MoF6 + SiHCl3 → Mo(SiCl3)F5 + HF (silylation, gas phase) | ωB97X-D3(BJ) | length of the new molybdenum–silicon bond in the first reaction product: 2.53 angstrom | Mo–Si Mayer bond order in the first product (new bond): 0.85 | Hirshfeld stockholder charge on the first product's molybdenum atom: 0.94 e | length of the new hydrogen–fluorine bond in the second reaction product: 0.93 angstrom | H–F Mayer bond order in the second product (new bond): 0.97
polar o-HfO2 with 3.12% of the cations replaced by Sr and 1.56% of the O sites left vacant as compensation, (111) film at -1% biaxial strain, one quasi-random Hf31SrO63 cell, uniform polarization reversal with the polar and spacer layers swapping roles | DFT-LDA (remark: the same calculation in r2SCAN+rVV10 missed its lab check; real films switch at far lower fields) | Ec,int from the path's maximum slope, forward direction: 14.8 MV/cm | homogeneous-switching coercive field from the path's steepest slope, backward: 11.9 MV/cm
gas-phase dissociative electron attachment e⁻ + GaH(OMe) → Ga(OMe) + H⁻ | PBE0-D3(BJ)//ωB97X-D3(BJ) (remark: not checked against measurements) | thermochemical reaction threshold ΔE(0 K): 0.46 eV
amorphous ternary oxide containing indium and gallium in a mole ratio of 1 to 1, Ga atom (bonded to 5 O; 3.21 Å from the defect) at an O vacancy holding two H (charge +2; as one H on metal and a hydroxyl; the missing O was bonded to 1 In and 2 Ga; nearest metals In at 2.0 Å, Ga at 2.2 Å, Ga at 2.2 Å, Ga at 3.2 Å and In at 3.3 Å) | r2SCAN meta-GGA (remark: not checked against measurements; a learned potential made the glass; the structure isn't a minimum in HSE06; without the cell's charged background, about 0.2 eV higher per unit of positive charge; with the core hole its sign may differ) | Ga 1s binding energy shift in the initial-state approximation, relative to the Ga mean in the pristine film: -0.09 eV | initial-state Ga 1s core-level binding energy shift relative to the same atom in the defect-free structure: 0.06 eV
gas-phase dissociative electron attachment e⁻ + GeEt → Ge⁻ + C2H5 | r²SCAN-D4//ωB97X-D3(BJ) (remark: not checked against measurements) | thermochemical reaction threshold ΔE(0 K): 0.86 eV
amorphous indium gallium zinc oxide with an atomic ratio of In:Ga:Zn = 5:1:6, H atom (neighbours Zn at 1.59 Å (which has 3 O), Zn at 1.68 Å (4 O); nearest O at 2.30 and 2.51 Å) at an O vacancy holding one H (charge -1; as H on metal; the missing O was bonded to 2 In and 2 Zn; nearest metals In at 1.6 Å, In at 1.9 Å, In at 2.5 Å, Zn at 2.5 Å and Zn at 2.8 Å) | LAK on r²SCAN geometries (remark: such values missed their lab check, which had only other elements; a learned potential made the glass; it may ionize in a larger cell; metals trap two of the electrons, and in HSE06 such forms are almost never as stable as charge +1; includes a lasting rearrangement of the glass) | ²H QCC (C_Q): 0.071 MHz | electric-field-gradient (EFG) asymmetry η: 0.41
W-doped polar orthorhombic (Pca2_1) HfO2 with W on 12.5% of the cation sites and compensating vacancies on 6.25% of the cation sites, stress-free, one quasi-random Hf26W4O64 cell, uniform polarization reversal through the tetragonal structure | r²SCAN+rVV10 (remark: not checked against measurements; the tetragonal structure is distorted) | ferroelectric switching barrier: 99.7 meV per formula unit | energy of the switched state referenced to the as-built state, dopants staying on the same sites: 47.3 meV per formula unit | ferroelectric polarization Ps along c, half of the total reversal 2P_s: 52.1 μC/cm2
amorphous indium gallium zinc oxide with an atomic ratio of In:Ga:Zn = 4:1:1, In atom (bonded to 5 O; 2.55 Å from the defect) at interstitial H (charge -1; as a hydroxyl; nearest metals In at 2.4 Å, In at 2.4 Å, In at 2.5 Å, In at 2.9 Å and Ga at 3.0 Å) | r2SCAN meta-GGA (remark: not checked against measurements; a learned potential made the glass; metals trap two of the electrons, and in HSE06 such forms are almost never as stable as charge +1; includes a lasting rearrangement of the glass; without the cell's charged background, about 0.2 eV higher per unit of positive charge; with the core hole its sign may differ) | In 1s binding energy shift in the initial-state approximation, relative to the In mean in the pristine film: 0.10 eV | initial-state In 1s core-level binding energy shift relative to the same atom in the defect-free structure: 0.04 eV
TaN (P-6m2), WC-type structure, in uniaxial strain normal to (0001), lateral lattice held | r2SCAN meta-GGA | elastic strain energy per atom under a tensile strain of 1.2%: 4.0 meV/atom | elastic strain energy per atom under a tensile strain of 3%: 24.5 meV/atom | elastic strain energy per atom under a tensile strain of 6%: 92.7 meV/atom | elastic strain energy per atom under a tensile strain of 9%: 197.7 meV/atom | elastic strain energy per atom under a tensile strain of 12%: 333.6 meV/atom
α-SnO (P4/nmm), interstitial Ru | r²SCAN+rVV10 (remark: the spin is unsure; a lower state may be missing) | number of unpaired electrons (q = +2): 0.0 | number of unpaired electrons (q = +1): 1 | μ_Ru in the PAW sphere at defect charge state q = +1: 0.60 μB
adlayer of NH2 on the Al-terminated (110) surface of Al3Ta, 1.4 nm² cell | rev-vdW-DF2 | WF at 0.7 per nm²: 3.76 eV | average Bader charge per adsorbate at a coverage of 0.7 nm⁻²: -0.89 e | WF at 2.9 per nm²: 3.08 eV | average Bader charge per adsorbate at a coverage of 2.9 nm⁻²: -0.91 e | WF at 4.3 per nm²: 2.76 eV | average Bader charge per adsorbate at a coverage of 4.3 nm⁻²: -0.93 e
Ta (Im-3m), Ni migration by the interstitial mechanism | PBEsol on r²SCAN geometries (remark: not checked against measurements) | solution energy at the highest saddle point, relative to bulk Ni: 2.76 eV